- Mg4VO5 in C2/m, (31-2) surface, on: cation: r2SCAN+U adsorption energy ΔE_ads of O bound to a surface metal or metalloid ion -0.78 eV